DFT results

bare Ir(111) slab, surface Ir atom (bonded to 9 Ir, and to C and Co of the adsorbate; 0.2 Å above the adsorbate-free surface's top heavy atom) beside reacted Co(CO)3(NO) (split into C2CoNO3 (on Ir) and CO (on Ir)), adsorption density 0.98 nm⁻² / RPBE ΔSCF on r2SCAN+rVV10 geometries (remark: its lab check passed, but had no case like this; other products may be lower) / Ir 4f7/2 core-level binding energy (CLBE, Fermi-level reference, aligned to one measured peak): 60.71 eV / Ir 4f7/2 CLS relative to the substrate component: -0.10 eV